Simulation summary

Q: What does PBEsol give for a random distribution of P on the Ta sublattice of cubic Ta (space group Im-3m) (3.0 per 100 lattice sites)?
A: The calculated density is 16.8 g/cm³ and the volume change relative to the perfect crystal with the same number of lattice sites (uncertainty at least 0.5 percentage points) is -0.8 %.

Q: What does r²SCAN give for amorphous Ru50Ti50 (a-Ru50Ti50) (without spin) (remark: not checked against measurements; a learned potential made the glass)?
A: The mass density, ρ is 8.17 g/cm³ and the density of states at the Fermi level is 0.70 states/(eV atom).

Task: estimate the r2SCAN+rVV10 result for wurtzite AlN alloyed with Li and V at 12.5% and 12.5% of the cation sites, respectively (stress-free, one quasi-random Al36Li6V6N48 cell).
Answer: theoretical density 3.260 g/cm³

Q: What does r2SCAN+rVV10 give for monoclinic P21/c Hf0.5Zr0.5O2 with 6.25% cation-site La doping and 1.56% of O sites vacant for charge compensation (clamped to the polar phase's (001) plane at +3% biaxial strain, in its own lowest orientation, one quasi-random Hf15Zr15La2O63 cell)?
A: The theoretical density is 7.709 g/cm³ and the effective polar phonon wavenumber is 321 1/cm.

Q: What does r2SCAN+rVV10 give for wurtzite GaN with La on 8.33% of the cation sites ((0001) film at +1% biaxial strain, one quasi-random Ga44La4N48 cell)?
A: The theoretical density is 6.112 g/cm³, the effective polar phonon frequency perpendicular to c is 490 1/cm and the effective polar phonon frequency along c is 467 1/cm.

Q: What does PBEsol give for vacancies created by randomly removing Pd atoms in cubic PdAl (space group P2_13) (6.2 per 100 lattice sites, or 12% of the Pd sites)?
A: The calculated density is 7.13 g/cm³ and the volume change relative to the perfect crystal with the same number of lattice sites (uncertainty at least 0.5 percentage points) is -1.7 %.

Q: What does PBEsol give for a random distribution of Al on the Zr sublattice of tetragonal Al3Zr (space group I4/mmm) (D023 structure, 5.8 per 100 lattice sites, or 23% of the Zr sites)?
A: The calculated density is 3.85 g/cm³ and the volume change relative to the perfect crystal with the same number of lattice sites (uncertainty at least 0.5 percentage points) is -0.4 %.

Q: What does r2SCAN+rVV10 give for Al,Gd-codoped m-Hf0.5Zr0.5O2 (P21/c), 6.25% Al and 6.25% Gd per cation site, compensating V_O on 3.12% of O sites (stress-free, one quasi-random Hf14Zr14Al2Gd2O62 cell) (remark: a more distorted form of the stress-free monoclinic phase is lower)?
A: The theoretical density is 7.648 g/cm³ and the effective polar phonon wavenumber is 336 1/cm.